DFT results

The reaction OH* + PhSH → SPh* + H2O (PhSH = benzenethiol) on amorphous Al2O3 with 7.2 OH per nm² (1.11 nm² cell) was studied in r²SCAN+rVV10 (remark: one patch of a glass that a learned potential made; the slab has a lower form), where its length of the Al-S bond created by the reaction, measured in the product equals 2.23 Å.
The reaction NH2* + BuSH → SBu* + NH3 (BuSH = butanethiol) on AlN(0001) with every outermost Al atom capped, 75% by NH2 and 25% by NH3 (1.00 nm² cell) was studied in r²SCAN+rVV10 (remark: the polar slab has an unscreened field), where its length of the Al-S bond created by the reaction, measured in the product equals 2.39 Å.